Calculated properties

Ag2Te2S in C2/m, (10-1) surface
functional: r²SCAN+rVV10
remark: perhaps lowered by a distortion
surface energy: 0.3 J/m²

Ba-Zn-Al compound Ba4Zn3Al in Pmm2, (001) surface plane
functional: RPBE
adsorption energy of N by RPBE: -0.56 eV

SrMg7Zn24O32 (strontium magnesium zinc oxide) in P1
functional: r²SCANh
computed band gap with spin-orbit coupling: 2.72 eV
density: 5.08 g/cm³
energy above competing phases: 39 meV/atom

Dy2InGe2 (dysprosium indium germanide) in P4/mbm
functional: r2SCAN
energy of the cheapest swap of two unlike atoms: 1.01 eV

ZnIn3AsSe4 in P1
functional: G₀W₀@r²SCAN (with r²SCAN's spin-orbit coupling added)
computed least direct gap by G0W0 with spin-orbit coupling: 1.80 eV
computed excess of the least direct gap over the band gap by G0W0 with spin-orbit coupling: 0.00 eV

NdIO5 in C2/c, Cl dopant on an O site (Cl_O)
functional: the study of a defect (r²SCAN, against HSE06's band edges)
defect's formation energy in mid-gap, under the growth that favours it: 2.27 eV
defect's formation energy in mid-gap on its cheapest site, under the growth that favours it: 2.27 eV

Rb2V3O8 (rubidium vanadium oxide) in P4bm, (100) surface plane
functional: r²SCAN+U
surface energy: 0.6 J/m²

ZnAl2GeN4 in I-42m
functional: r2SCAN
density: 4.73 g/cm³
energy above competing phases: 9 meV/atom
cohesive energy: 4.93 eV/atom